{"compound": "amorphous InGaZnO4 (cooled at 270 K/ps)", "system": "O atom (bonded to 1 In, 1 Ga and 2 Zn; 2.48 Å from the defect) at interstitial H (charge -1; as a hydroxyl; nearest metals Zn at 2.4 Å, Zn at 2.5 Å, Ga at 2.5 Å, Zn at 2.9 Å and Zn at 3.1 Å)", "method": "HSE06 on r2SCAN geometries", "remark": "such values missed their lab check; a learned potential made the glass; metals trap two of the electrons, and in HSE06 such forms are almost never as stable as charge +1", "electric quadrupole coupling constant C_Q of the O-17 nucleus [MHz]": 2.52}